Simulation summary

SrHfO3 [Pm-3m, #221], on the lattice of SrMoO3 by PET-OMat-S (machine-learned potential) → longitudinal wave velocity of the polycrystalline aggregate 6.700 km s⁻¹, shear sound speed (polycrystalline) 3.753 km s⁻¹, elastic Debye temperature θ_D 523.0 K [expt.: unstrained SrHfO3 (orthorhombic perovskite, Pnma): longitudinal speed of sound = 6.118 km/s (ceramic, 298 K, 91% dense, ultrasonic pulse-echo), transverse speed of sound = 3531 m/s (ceramic, 298 K, 91% dense, ultrasonic pulse-echo), Debye temperature = 490 K (ceramic, from elastic constants, 91% dense, ultrasonic pulse-echo)]
cubic CsSnI3 [Pm-3m] by DFT-PBEsol → longitudinal wave velocity of the polycrystalline aggregate 2.551 km s⁻¹, shear sound speed (polycrystalline) 1.360 km s⁻¹, elastic Debye temperature θ_D 125.6 K
Lu2HgS4 [Fd-3m] by MACE-MPA-0 (machine-learned potential) → longitudinal wave velocity of the polycrystalline aggregate 3.689 km s⁻¹, shear sound speed (polycrystalline) 1.788 km s⁻¹, elastic Debye temperature θ_D 204.5 K
NaCl-type SnS by DFT-PBEsol → longitudinal wave velocity of the polycrystalline aggregate 4.482 km s⁻¹, shear sound speed (polycrystalline) 2.513 km s⁻¹, elastic Debye temperature θ_D 290.1 K [expt.: SnS (Pnma): longitudinal speed of sound = 3715 m/s (ultrasonic pulse echo), transverse speed of sound = 1701 m/s, or 1.701 km/s (ultrasonic pulse echo), Debye temperature = 198 K (from elastic constants, ultrasonic pulse echo)]
In3Al3P3Sb2As [Aem2, #39] by PET-MAD-S 1.6 (machine-learned potential) → longitudinal wave velocity of the polycrystalline aggregate 4.763 km s⁻¹, shear sound speed (polycrystalline) 2.661 km s⁻¹, elastic Debye temperature θ_D 298.1 K
ThNi2 [Fd-3m, #227], on the lattice of ThIr2 by SevenNet-0 (machine-learned potential) → longitudinal wave velocity of the polycrystalline aggregate 2.445 km s⁻¹, shear sound speed (polycrystalline) 0.653 km s⁻¹, elastic Debye temperature θ_D 82.91 K
La3TlC [Pm-3m, #221] by PET-MAD-S 1.6 (machine-learned potential) → longitudinal wave velocity of the polycrystalline aggregate 3.982 km s⁻¹, shear sound speed (polycrystalline) 2.368 km s⁻¹, elastic Debye temperature θ_D 256.5 K
TaMnRhAl [F-43m, #216] by PET-OMat-S (machine-learned potential) → longitudinal wave velocity of the polycrystalline aggregate 5.848 km s⁻¹, shear sound speed (polycrystalline) 3.313 km s⁻¹, elastic Debye temperature θ_D 453.4 K
rock-salt MnTe, on the lattice of CrTe by PET-OMat-S (machine-learned potential) → longitudinal wave velocity of the polycrystalline aggregate 3.730 km s⁻¹, shear sound speed (polycrystalline) 1.864 km s⁻¹, elastic Debye temperature θ_D 217.3 K [expt.: unstrained MnTe (hexagonal, P63/mmc): longitudinal speed of sound = 3.42 km/s (82 K, in 40 kOe magnetic field), transverse speed of sound = 1.73 km/s (321 K, in 40 kOe magnetic field), Debye temperature = 160 K]
MoFe2Al [Fm-3m, #225], on the lattice of CrFe2Al by SevenNet-l3i5 (machine-learned potential) → longitudinal wave velocity of the polycrystalline aggregate 6.640 km s⁻¹, shear sound speed (polycrystalline) 2.751 km s⁻¹, elastic Debye temperature θ_D 411.8 K
GaSb-I by DFT-PBE → longitudinal wave velocity of the polycrystalline aggregate 3.961 km s⁻¹, shear sound speed (polycrystalline) 2.330 km s⁻¹, elastic Debye temperature θ_D 247.4 K [expt.: longitudinal speed of sound = 4.3 km/s, transverse speed of sound = 2.52 km/s, Debye temperature = 270 K (sphalerite, at 80 K)]
rock-salt CdO by DFT-PBE → longitudinal wave velocity of the polycrystalline aggregate 4.894 km s⁻¹, shear sound speed (polycrystalline) 2.402 km s⁻¹, elastic Debye temperature θ_D 335.8 K [expt.: Debye temperature = 415 K (cubic)]
L12 Mg3Sn by PET-OMAD-S (machine-learned potential) → longitudinal wave velocity of the polycrystalline aggregate 4.846 km s⁻¹, shear sound speed (polycrystalline) 2.675 km s⁻¹, elastic Debye temperature θ_D 317.9 K
WRuSi [F-43m, #216] by DFT-PBEsol → longitudinal wave velocity of the polycrystalline aggregate 5.755 km s⁻¹, shear sound speed (polycrystalline) 2.816 km s⁻¹, elastic Debye temperature θ_D 373.4 K
zinc-blende HgTe by DFT-r2SCAN (remark: doubtful) → longitudinal wave velocity of the polycrystalline aggregate 2.752 km s⁻¹, shear sound speed (polycrystalline) 1.320 km s⁻¹, elastic Debye temperature θ_D 134.5 K [expt.: longitudinal speed of sound = 2.76 km/s (298 K), Debye temperature = 141.5 K]
TiPtSi [F-43m] by PET-OMat-S (machine-learned potential) → longitudinal wave velocity of the polycrystalline aggregate 5.416 km s⁻¹, shear sound speed (polycrystalline) 2.842 km s⁻¹, elastic Debye temperature θ_D 367.5 K